r²SCAN predicts that Cu<sub>7</sub>O<sub>8</sub> (copper oxide) in P2/m (remark: the magnetic order is undecided) has a magnetic moment of 0.17 μB/atom.
GGA-PBE gives α-Mg<sub>3</sub>Sb<sub>2</sub> a magnetic moment of 0.00 μB/atom.
GGA-PBE gives CaCoH<sub>5</sub> (calcium cobalt hydride) in Immm a magnetic moment of 0.00 μB/atom.
r²SCAN+U predicts that NiInF6 in P312 has a magnetic moment of 0.00 μB/atom.
r²SCAN predicts that GdSb (gadolinium antimonide) in Fm-3m has a magnetic moment of 0.00 μB/atom.
r²SCAN predicts that PtAsS in P2<sub>1</sub>3 has a magnetic moment of 0.00 μB/atom.
r²SCAN+rVV10 gives Rh2SbTe2 in R3m a magnetic moment of 0.00 μB/atom.
r²SCAN gives La3BeO in Pm-3m a magnetic moment of 0.00 μB/atom.
r²SCAN+U+rVV10 predicts that LiVI<sub>3</sub> (lithium vanadium iodide) in P6<sub>3</sub>22 has a magnetic moment of 0.00 μB/atom.
HSE06 predicts that Tl4TiO4 in I-4 has a magnetic moment of 0.00 μB/atom.
GGA-PBE predicts that Ca5Sb3H in P63/mcm has a magnetic moment of 0.00 μB/atom.
HSE06 predicts that Sn2IF3 in P-3m1 has a magnetic moment of 0.00 μB/atom.